At the transition-state theory on r2SCAN+rVV10 level, the reaction O-H* + WCl5 → O-WCl4* + HCl on a-HfO2 (6.7 OH/nm²) (1.19 nm² periodic slab, gas held at 10 Pa) (remark: this method missed its lab check on sticking probabilities; a higher saddle may lie on the way; includes a rearrangement of the surface; one patch of a glass that a learned potential made; other bonds change too; the saddle may be that of another motion; with estimated vibrations) shows an activation energy for reaction out of the adsorbed state from the Arrhenius equation at 250 °C of 0.94 eV, a lg(A/s⁻¹) for the forward reaction of the adsorbed reactant, T = 250 °C of 11.9 and a log10 of the rate constant from the adsorbed state in s⁻¹ at 250 °C of 2.8.
At the transition-state theory on r2SCAN+rVV10 level, the reaction C6H4N3* + H2 → benzotriazole + H* at a full inhibitor layer of benzotriazole (bound by benzotriazole + OH* → C6H4N3* + H2O; 2.1 per nm²) on a-SiO2 (4.1 OH/nm²) (1.45 nm² periodic slab, gas held at 10 Pa) (remark: this method missed its lab check on layers' densities and losses; one patch of a glass that a learned potential made; the slab has a lower form) shows an activation energy for reaction out of the adsorbed state from the Arrhenius equation at 250 °C of 1.54 eV, a lg(A/s⁻¹) for the forward reaction of the adsorbed reactant, T = 250 °C of 9.4, a log10 of the rate constant from the adsorbed state in s⁻¹ at 250 °C of -5.4, a log10 of the rate constant of the reverse reaction in s⁻¹ at 250 °C of 0.1, an activation energy from the local Arrhenius slope for gaseous product desorption at 250 °C of 0.79 eV and a base-10 logarithm of the Arrhenius A factor for release of the gaseous product from the surface, in s⁻¹, at 250 °C of 17.3.
According to transition-state theory on r2SCAN+rVV10, the reaction [C4H9S]* + TiCl4 → Cl* + [C4H9S]TiCl3 at a full inhibitor layer of butanethiol (bound by BuSH → C4H9S* + ½ H2; 5.6 per nm²), less one molecule per cell, on bare TiN(100) (1.78 nm² cell, gas at 10 Pa) (remark: not checked against measurements; from a constrained structure, not a true saddle; its electronic state is in doubt; the reference layer relaxed to a lower form; with estimated vibrations) has an activation energy for reaction out of the adsorbed state from the Arrhenius equation at 250 °C of 0.88 eV, a lg(A/s⁻¹) for the forward reaction of the adsorbed reactant, T = 250 °C of 11.1 and a log10 of the rate constant from the adsorbed state in s⁻¹ at 250 °C of 2.6.
According to transition-state theory on optB88-vdW//r2SCAN+rVV10, the reaction Ta(NtBu)(NMe2)3 → C10H26N4Ta* + H* (by C-H scission; Ta(NtBu)(NMe2)3 = (tert-butylimido)tris(dimethylamido)tantalum) at a full inhibitor layer of aniline (bound by aniline → C6H6N* + ½ H2; 1.9 per nm²) on bare Ru(0001) (1.57 nm² cell, gas at 10 Pa) (remark: not checked against measurements; with estimated vibrations) has an activation energy for reaction out of the adsorbed state from the Arrhenius equation at 250 °C of 0.63 eV, a log10 of the rate constant from the adsorbed state in s⁻¹ at 250 °C of 2.8, a log10 of the rate constant of the reverse reaction in s⁻¹ at 250 °C of 7.7 and a log10 of the reactive sticking coefficient at 250 °C of -5.9.
According to transition-state theory on r2SCAN+rVV10, the reaction Hf(OtBu)4 → C16H35HfO4* + H* (by C-H scission; Hf(OtBu)4 = tetrakis(tert-butoxo)hafnium) at a full inhibitor layer of acetylacetone (enol) (bound by Hacac → C5H7O2* + ½ H2; 2.7 per nm²) on clean W(110) surface (1.48 nm² periodic slab, gas held at 10 Pa) (remark: not checked against measurements; with estimated vibrations) has an activation energy for reaction out of the adsorbed state from the Arrhenius equation at 250 °C of 2.48 eV, a lg(A/s⁻¹) for the forward reaction of the adsorbed reactant, T = 250 °C of 9.7, a log10 of the rate constant from the adsorbed state in s⁻¹ at 250 °C of -14.1, a log10 of the rate constant of the reverse reaction in s⁻¹ at 250 °C of 11.4 and a log10 of the reactive sticking coefficient at 250 °C of -27.6.
According to transition-state theory on ωB97M-V//r2SCAN+rVV10, the reaction N-H* + Si3H8 → N-SiH2(SiH3)* + SiH4 on amorphous Si3N4 with surface densities of 4.3 NH2 and 4.3 NH per nm² (1.16 nm² periodic slab, gas held at 10 Pa) (remark: r2SCAN+rVV10 missed its lab check on sticking probabilities; its edge-sharing tetrahedra may be unusually reactive; one patch of a glass that a learned potential made; other bonds change too; the saddle may be that of another motion; the slab has a lower form) has an activation energy for reaction out of the adsorbed state from the Arrhenius equation at 250 °C of 1.18 eV, a log10 of the rate constant from the adsorbed state in s⁻¹ at 250 °C of 1.2, a log10 of the rate constant of the reverse reaction in s⁻¹ at 250 °C of -5.5 and a log10 of the reactive sticking coefficient at 250 °C of -10.2.
At the transition-state theory on optB88-vdW//r2SCAN+rVV10 level, the reaction toluidine → C7H8N* + H* (by C-H scission; toluidine = p-toluidine) on bare Mo(110) (1.12 nm² cell, gas at 10 Pa) (remark: r2SCAN+rVV10 missed its lab check on sticking probabilities) shows an activation energy for reaction out of the adsorbed state from the Arrhenius equation at 250 °C of 0.47 eV, a log10 of the rate constant from the adsorbed state in s⁻¹ at 250 °C of 8.1, a log10 of the rate constant of the reverse reaction in s⁻¹ at 250 °C of 1.6 and a log10 of the reactive sticking coefficient at 250 °C of 0.0.
At the transition-state theory on rev-vdW-DF2//r2SCAN+rVV10 level, the reaction Hacac → acac* + H* (by O-H scission; Hacac = acetylacetone (enol)) on clean Cu(111) surface (0.88 nm² periodic slab, gas held at 10 Pa) (remark: this method missed its lab check on sticking probabilities) shows an activation energy for reaction out of the adsorbed state from the Arrhenius equation at 250 °C of 0.90 eV, a log10 of the rate constant from the adsorbed state in s⁻¹ at 250 °C of 4.0, a log10 of the rate constant of the reverse reaction in s⁻¹ at 250 °C of 5.1 and a log10 of the reactive sticking coefficient at 250 °C of -8.1.
At the transition-state theory on optB88-vdW//r2SCAN+rVV10 level, the reaction O-H* + SiH4 → O-SiH3* + H2 on a-Al2O3 (7.2 OH/nm²) (1.11 nm² periodic slab, gas held at 10 Pa) (remark: r2SCAN+rVV10 missed its lab check on sticking probabilities; a higher saddle may lie on the way; an unconfirmed saddle; an upper limit; from a constrained structure, not a true saddle; includes a surface proton's move; one patch of a glass that a learned potential made; other bonds change too; the slab has a lower form) shows an activation energy for reaction out of the adsorbed state from the Arrhenius equation at 250 °C of 0.69 eV and a log10 of the rate constant from the adsorbed state in s⁻¹ at 250 °C of 4.9.